{"formula": "Li2AgSn", "sg": "F-43m", "xc": "revPBE", "mean density of states in a window of roughly ±0.4 eV centred on E_F [states/eV per atom]": 0.270}
{"formula": "Mg2SiSe6S", "sg": "R3", "case": "two-dimensional crystal, N = 2 layers", "xc": "hybrid DFT (HSE06)", "remark": "doubtful: the step to a band edge, which was taken from another method's bands, may not hold here", "calculated minimum vertical band gap [eV]": 0.923}
{"formula": "BAs (boron arsenide)", "sg": "P63/mmc", "case": "two-dimensional crystal, 1 monolayer", "xc": "rev-vdW-DF2", "conduction band minimum below the vacuum level [eV]": 4.26}
{"formula": "hcp cadmium", "case": "(0001) face, 10.6 Å slab", "xc": "PET-MAD-S 1.6 (machine-learned potential)", "surface energy per unit area [J/m²]": 0.35, "lab value": "Cd (phase not stated): mean surface energy = 0.67 J/m² (573 K)"}
{"formula": "InAlAsSb", "sg": "R3m", "xc": "DFT (PBEsol)", "mean density of states in a window of roughly ±0.2 eV centred on E_F [states/eV per atom]": 0.442, "Fermi velocity averaged over the Fermi surface [10⁵ m/s]": 7.994}
{"formula": "SnGe4C", "sg": "P3m1", "case": "Ga substituting for Sn, 1 in 4", "xc": "DFT (r2SCAN)", "mean density of states in a window of roughly ±0.4 eV centred on E_F [states/eV per atom]": 0.145}
{"formula": "hcp Li", "sg": "P63/mmc", "case": "(0001) surface, 12.7 Å film", "xc": "DFT (LDA)", "WF [eV]": 3.44, "lab value": "Li (phase not stated): work function = 2.9 eV (relatively uncertain value, field emission)"}
{"formula": "Sc5AlN6", "sg": "C2/m", "case": "(100) face, 9.4 Å slab", "xc": "DFT (PBE)", "mean nearest-neighbour (NN) spacing [angstrom]": 2.075, "film thickness measured between the outermost atomic centers [angstrom]": 7.620, "minimum interatomic distance [angstrom]": 1.955}
{"formula": "SnCSi22", "sg": "P1", "xc": "GFN1-xTB (tight binding)", "remark": "doubtful", "harmonic mean of the directional hole effective masses [m0]": 0.459}
{"formula": "trigonal tellurium", "sg": "P3121", "case": "(10-11) face, 9.5 Å slab", "xc": "DFT (PBE)", "conduction band minimum below the vacuum level [eV]": 4.38, "lab value": "Te (P3121): electron affinity = 4.6 eV"}
{"formula": "GeSi7", "sg": "R3", "xc": "DFT (PBE)", "lattice parameter a [angstrom]": 9.499, "c [angstrom]": 5.801}
{"formula": "GeSi2C2Sn", "sg": "I-4m2", "case": "Bi(Sn) center, substitution level 1/5", "xc": "DFT (r2SCAN)", "mean density of states in a window of roughly ±0.4 eV centred on E_F [states/eV per atom]": 0.142}
{"formula": "AgTaO3 (silver tantalate)", "sg": "R-3c", "xc": "DFT (PBEsol)", "calculated minimum vertical band gap [eV]": 1.879}
{"formula": "ullmannite nickel antimony sulfide", "case": "(001) face, 5.9 Å slab", "xc": "DFT (PBEsol)", "surface energy per unit area [J/m²]": 0.66}
{"formula": "GaAlWO6", "sg": "P-421m", "case": "(100) face, 9.2 Å slab", "xc": "DFT (PBE)", "conduction band minimum below the vacuum level [eV]": 6.13}
{"formula": "Ti4CN", "sg": "I-4m2", "case": "(100) face, 6.2 Å slab", "xc": "DFT (PBEsol)", "WF [eV]": 3.55}
{"formula": "MoAlB MAB phase", "sg": "Cmcm", "case": "(001) face, 4.6 Å slab", "xc": "DFT (r2SCAN)", "mean nearest-neighbour (NN) spacing [angstrom]": 2.136, "film thickness measured between the outermost atomic centers [angstrom]": 3.201, "minimum interatomic distance [angstrom]": 1.746}
{"formula": "TaWS4", "sg": "P-6m2", "case": "neutral V(W) center, relative to the pure elements, supercell of 24 atoms", "xc": "optB88-vdW", "remark": "doubtful: it includes the strain energy of another functional's geometry", "formation energy E_f [eV]": 5.87}
{"formula": "Bi2S3 (bismuth sulfide)", "sg": "R-3m", "case": "two-dimensional crystal, 1 monolayer", "xc": "HSE06@PBE", "calculated E_g [eV]": 1.73, "lab value": "bulk Bi2S3 (Pnma): band gap = 1.3 eV (direct)"}
{"formula": "MgZn5O6", "sg": "P3m1", "case": "Ga(Zn) center (site 4 of 5), substitution level 1/15", "xc": "DFT (PBEsol)", "calculated largest gap near E_F [eV]": 0.573, "calculated HOMO-LUMO energy gap ΔE_HL [eV]": 0.000}
{"formula": "Ga2Al3As5", "sg": "P1", "xc": "PBEsol0", "calculated largest gap near E_F [eV]": 2.483, "calculated HOMO-LUMO energy gap ΔE_HL [eV]": 2.483}
{"formula": "HfTiC2", "sg": "P4/mmm", "xc": "DFT (r2SCAN)", "mean density of states in a window of roughly ±0.2 eV centred on E_F [states/eV per atom]": 0.125}
{"formula": "anticotunnite sodium sulfide", "case": "(010) face, 4.3 Å slab", "xc": "DFT (PBE)", "conduction band minimum below the vacuum level [eV]": 1.55}
{"formula": "InGaNAs", "case": "(11-20) slab, thickness ≈ 8 Å, indices referred to the ordered cell, P substituted for the outermost As", "xc": "PBE+D3", "ionisation energy [eV]": 5.25}
{"formula": "ScBi3S2Se2Te2", "case": "two-dimensional crystal", "xc": "DFT (PBEsol)", "average electron effective mass [m0]": 0.17}
{"formula": "In7Te10", "sg": "R32", "case": "I(Te) center (site 2 of 5), substitution level 1/20", "xc": "AM05", "remark": "doubtful: it includes the strain energy of another functional's geometry", "substitution energy E_sub [eV]": 0.19}
{"formula": "SnSeS", "sg": "Imma", "xc": "PET-MAD-S 1.6 (machine-learned potential)", "atomic volume [Å³ per atom]": 25.3}
{"formula": "WZ indium phosphide", "case": "(11-20) face, 10.4 Å slab", "xc": "PBEsol+D3", "conduction band minimum below the vacuum level [eV]": 4.16, "lab value": "InP (cubic, F-43m): electron affinity = 4.38 eV"}
{"formula": "CoNi2Cu", "sg": "Pmm2", "case": "(110) face, 4.0 Å slab", "xc": "WC", "magnetic moment [μB per atom]": 0.78}
{"formula": "LiGaSSe", "sg": "P3m1", "case": "neutral Ga(i) center, 36 atoms/cell", "xc": "DFT (PBE)", "calculated HOMO-LUMO energy gap ΔE_HL [eV]": 0.000}
{"formula": "Sn2RhVTe6", "case": "sheet", "xc": "DFT (r2SCAN)", "magnetic moment [μB per atom]": 0.20}
{"formula": "BaPbTi2O6", "sg": "I4mm", "xc": "PBE0", "calculated largest gap near E_F [eV]": 3.941, "calculated HOMO-LUMO energy gap ΔE_HL [eV]": 3.941}